First-principles data

Crystal, Space group, System, observed, Method, Remark, E_f [eV/atom]
dinickel germanide (Ni2Ge), P63/mmc, -, "Ni2Ge (Pnma): formation enthalpy = -111 kJ/mol, or -0.383 eV/atom", GGA-PBEsol, -, -0.34
Y6ScInN8, C2/m, -, -, GGA-PBEsol, doubtful: it includes the strain energy of another functional's geometry, -1.67
GaAlBN3, Amm2, -, -, LDA, doubtful: it includes the strain energy of another functional's geometry, -0.81
AlPN2, C2/m, -, -, SevenNet-0 (machine-learned potential), doubtful: it includes the strain energy of another functional's geometry, -0.49
HfNiZn5, P4/mmm, -, -, GGA-PBEsol, -, -0.19
Hf2S3Se, -, sheet, -, GGA-PBEsol, -, -1.58
Na2Ta2P3Cl3, Amm2, -, -, LDA, doubtful: it includes the strain energy of another functional's geometry, -0.65
Co3Fe2Ni, Pmm2, -, -, GGA-PBEsol, -, 0.03
ordered HfGe0.5Sn0.5, R3m, -, -, GGA-PBEsol, -, -0.01
LaYCO, R3m, -, -, r²SCAN, doubtful: it includes the strain energy of another functional's geometry, -1.82
Ru3RhCo2Al6, Cmmm, -, -, GGA-PBEsol, -, -0.70
CrVAs2, P-3m1, -, -, GGA-PBEsol, -, -0.30